Computed values

| compound | space group | method | magnetic moment [μB per atom] |
|---|---|---|---|
| HfTi2Au6 intermetallic | C2/m | r2SCAN meta-GGA | 0.00 |
| K2Bi2US6 (potassium bismuth uranium sulfide) | C2/m | r²SCAN+rVV10 | 0.00 |